DFT results

Within r2SCAN meta-GGA, CuNi2Sb [I4/mmm, no. 139] is found to have a density of states at the Fermi level of 0.47 per eV per atom.

C20H32O2Si4 [P-1] was studied in r2SCAN+rVV10, where its minimum hydrogen–carbon bond distance d_min equals 1.09 Å, its nearest-neighbour spacing d(C–C) equals 1.39 Å and its minimum silicon–oxygen bond distance d_min equals 1.64 Å.

Within r2SCAN meta-GGA, UCe2Ba3N6 [C2/m, no. 12] is found to have a density of states at the Fermi level of 0.39 per eV per atom.

NpPbAg2I8 [P-1, no. 2] was studied in r2SCAN+U, where its number of 4d electrons per silver atom in filled states equals 9.9, its silver 4d band centre (filled states only, valence band top at zero) equals -2.72 eV, its number of 6s electrons per lead atom in filled states equals 2.0, its lead 6s band centre (filled states only, valence band top at zero) equals -7.23 eV, its number of 6p electrons per lead atom in filled states equals 1.5 and its number of 6d electrons per neptunium atom in filled states equals 2.3.

CuCaSrGeSi2 [Fmmm, no. 69] was studied in r2SCAN meta-GGA, where its number of 3p electrons per silicon atom in filled states equals 3.4 and its occupied Si 3p band centre relative to EF equals -2.97 eV.

Within r2SCAN meta-GGA, Mg4PdAl [I422] is found to have a real permittivity ε′ at 633 nm of -19 and an imaginary permittivity ε″ at 633 nm of 16.

C12H16I3KMnO15 [P1, no. 1] was studied in r2SCAN+U+rVV10, where its number of 2p electrons per carbon atom in filled states equals 2.2, its carbon 2p band centre (filled states only, valence band top at zero) equals -6.75 eV, its number of 2p electrons per oxygen atom in filled states equals 4.6, its oxygen 2p band centre (filled states only, valence band top at zero) equals -4.90 eV, its number of 5p electrons per iodine atom in filled states equals 5.2 and its iodine 5p band centre (filled states only, valence band top at zero) equals -1.51 eV.

Within r2SCAN+rVV10, SbTe3 [Pmmm] is found to have a small-sphere absorption in water over the 400–700 nm range of 5.4 μm²/μm³ and a small-sphere absorption in water over the 700–1350 nm range of 1.4 μm²/μm³.